With harmonic transition-state theory on optB88-vdW//rev-vdW-DF2, we obtain for the reaction Ru(Me-amd)2(CO)2* + O* → Ru(Me-amd)(CO)2* + CH3NC(CH3)(O)NCH3* on Ru(10-11) (Me-amd: N,N'-dimethylacetamidinate) (remark: the same calculation in rev-vdW-DF2 missed its lab check on barriers; the saddle is only one stage's, and another may be higher; DFT didn't follow the whole path) a log₁₀(k_1/s⁻¹), forward step, per site with θ = 1 for each adsorbed reactant, T = 200 °C of -7.1, a log₁₀(k_1/s⁻¹), forward step, per site with θ = 1 for each adsorbed reactant, T = 300 °C of -3.7, a log₁₀(k_1/s⁻¹), forward step, per site with θ = 1 for each adsorbed reactant, T = 400 °C of -1.4 and a log10 of the reverse reaction rate per site in s⁻¹ at unit coverages and 300 °C of -2.7.